First-principles data

compound; symmetry; case; theory; result; measured
tetragonal TiCaO₃; I4/mcm; gap: HSE06, wavelength: 589, thickness: 500; an independent-particle absorption spectrum (r2SCAN, shifted to HSE06's gap); "theoretical energy of the absorption threshold above the fundamental gap 0.15 eV; real refractive index (589 nm) 2.32; double refraction for 589 nm light 0.002"; "TiCaO3 (perovskite, Pnma): size of the birefringence = 0.017 (at 589 nm); TiCaO3 (perovskite, optically isometric): refractive index = 2.38 (at 589 nm, stabilised by a few per cent calcium aluminate in solid solution)"
SnZnPr; Pnma; -; DFT (r2SCAN); enthalpy of formation -0.64 eV per atom; -
Zr4Rh7Si6; Im-3m; -; anisotropic Eliashberg theory in r2SCAN; r2SCAN superconducting critical temperature from the anisotropic Eliashberg equations with any spin–orbit coupling (SOC) correction applied 0.2 K; -
orthorhombic FeSi₂; -; -; phonons at Γ and the response to a field (r2SCAN); "relative permittivity ε_r (static, AMSET input) 39.2; ħω_po 57 meV"; -